First-principles data

compound & symmetry & case & theory & d$_{NN}$(P–C) at q = +2 [Å] & P off-site displacement, q = +2 [Å] & d$_{NN}$(P–C) at q = +1 [Å] & P off-site displacement, q = +1 [Å] & d$_{NN}$(P–C) at q = 0 [Å] & P off-site displacement, q = 0 [Å] \\
\hline
silicon carbodiimide nitride & Aea2, no. 41 & P substituting for N, 8b site, CN = 1 (C), d$_{avg}$ = 1.21 Å & r²SCAN & 1.73 & 1.43 & 1.67 & 1.05 & 1.64 & 0.93 \\